aniline adsorbed on TiN(111), with a full layer of F in the places of the next N, non-dissociative adsorption, θ = 1.08 nm⁻²
functional: r²SCAN+rVV10
remark: an idealized termination
net QTAIM charge of the adsorbate: 0.06 e
ΔWF on adsorption: 0.28 eV

N2 adsorbed on hydroxylated monoclinic HfO2(001), with 7.6 bridging OH per nm², coverage 0.95 per nm², intact
functional: r²SCAN+rVV10
net QTAIM charge of the adsorbate: -0.01 e
change in vacuum level on adsorption: -0.12 eV

RhF6 adsorbate on RhSi(011) in the MnP structure type (axis setting b < a < c), Si-terminated and precovered with 12.6 Si atoms per nm², in-plane cell area 1.58 nm²
functional: rev-vdW-DF2
remark: the surface itself rearranges; the layer rearranges into a higher form than its reference, and a lower one may exist; an adsorbed state may be short-lived; it may split as it lands; the search may have missed a lower arrangement of the layer
net atoms-in-molecules (AIM) charge of the adsorbate: -3.07 e
adsorption-induced work function shift Δφ: 1.00 eV
ω_max of the adsorbate (harmonic): 600 cm⁻¹

SiH3SiHSiH3 adsorbed on Si-terminated Mo3Si(110) precovered with 3.7 PF3 per nm², 1.35 nm² cell
functional: rev-vdW-DF2
remark: the layer rearranges into a higher form than its reference, and a lower one may exist
net atoms-in-molecules (AIM) charge of the adsorbate: 0.02 e
adsorption-induced work function shift Δφ: -0.43 eV
ω_max of the adsorbate (harmonic): 2191 cm⁻¹

SiH2Cl2 adsorbed on bare rutile GeO2(110), coverage 0.93 per nm², intact
functional: r²SCAN+rVV10
remark: at best metastable, as a reacted form is lower in r2SCAN+rVV10
net QTAIM charge of the adsorbate: 0.10 e
change in vacuum level on adsorption: -0.93 eV

CpCo(CO)2 adsorbed on bare Pd(111), non-dissociative adsorption, θ = 0.95 nm⁻²
functional: r²SCAN+rVV10
net QTAIM charge of the adsorbate: 0.04 e
ΔWF on adsorption: -0.83 eV

CO adsorption complex on OH-covered amorphous Ta2O5, with 4.7 OH groups/nm², non-dissociative adsorption, θ = 0.79 nm⁻²
functional: r²SCAN+rVV10
remark: one small patch, and a learned potential made the glass; the surface is metastable, as it has a lower form
net QTAIM charge of the adsorbate: 0.02 e
change in vacuum level on adsorption: -0.09 eV

OH adsorbed on Ir(211) precovered with 9.1 CO per nm², 1.09 nm² cell
functional: rev-vdW-DF2
net atoms-in-molecules (AIM) charge of the adsorbate: -0.36 e
adsorption-induced work function shift Δφ: -0.03 eV
ω_max of the adsorbate (harmonic): 3612 cm⁻¹

SiH(NMe2)3 adsorbed on GaN(0001), with NH2 on three in four of the top Ga atoms and NH3 on the rest, coverage 0.95 per nm², intact
functional: r²SCAN+rVV10
remark: the slab has an unscreened polarization field
net QTAIM charge of the adsorbate: 0.01 e
change in vacuum level on adsorption: -0.37 eV

CH2C(C)CH2* on Al-terminated D0₂₃ (tI16) ZrAl3(110)
functional: rev-vdW-DF2
net atoms-in-molecules (AIM) charge of the adsorbate: -2.74 e
ΔΦ (after minus before adsorption) at one adsorbate per 1.47 nm²: -0.03 eV
ω_max of the adsorbate (harmonic): 3023 cm⁻¹

SiHCl3 adsorbed on fluorinated anatase TiO2(101), with 5.2 terminal F and 5.2 bridging F per nm², coverage 0.86 per nm², intact
functional: r²SCAN+rVV10
net QTAIM charge of the adsorbate: 0.04 e
change in vacuum level on adsorption: -0.28 eV

Si2Cl6 on NH-terminated θ-TaN(0001), a complete NH layer occupying the next N sites, non-dissociative adsorption, θ = 1.12 nm⁻²
functional: r²SCAN+rVV10
remark: an idealized termination
net QTAIM charge of the adsorbate: -0.02 e
ΔWF on adsorption: 0.04 eV

SiH2I adsorbed on Ni-terminated δ-Ni2Si(100) (axes b < a < c) precovered with 5.7 Cl per nm², 1.05 nm² cell
functional: rev-vdW-DF2
net atoms-in-molecules (AIM) charge of the adsorbate: 0.28 e
adsorption-induced work function shift Δφ: -0.36 eV
ω_max of the adsorbate (harmonic): 2184 cm⁻¹

WF6 adsorbed on Si-terminated tetragonal WSi2(112) precovered with 4.8 CH3 per nm², in-plane cell area 1.24 nm²
functional: rev-vdW-DF2
net atoms-in-molecules (AIM) charge of the adsorbate: -0.37 e
adsorption-induced work function shift Δφ: 1.07 eV
ω_max of the adsorbate (harmonic): 679 cm⁻¹

OOH on Rh(111) with 1.9 preadsorbed MeCp ligands per nm², in-plane cell area 1.57 nm²
functional: rev-vdW-DF2
remark: an adsorbed state may be short-lived
net atoms-in-molecules (AIM) charge of the adsorbate: -0.60 e
adsorption-induced work function shift Δφ: 0.23 eV
ω_max of the adsorbate (harmonic): 3292 cm⁻¹

Ru(CH3)Cp(CO)2 adsorbed on Ru(0001) precovered with 10.1 O per nm², in-plane cell area 1.59 nm²
functional: rev-vdW-DF2
net atoms-in-molecules (AIM) charge of the adsorbate: -0.21 e
adsorption-induced work function shift Δφ: -1.22 eV
ω_max of the adsorbate (harmonic): 3168 cm⁻¹